Simulation summary

Task: estimate the r2SCAN+rVV10 result for the reaction Hf(NMe2)4 → C8H23HfN4* + H* (by C-H scission; Hf(NMe2)4 = tetrakis(dimethylamido)hafnium) on W(110) (clean surface) (1.13 nm² cell).
Answer: Bader partial charge on the reacting W atom in the transition-state structure 0.18 e, Bader partial charge on the reacting C atom in the transition-state structure 0.16 e and Bader partial charge on the reacting H atom in the transition-state structure -0.15 e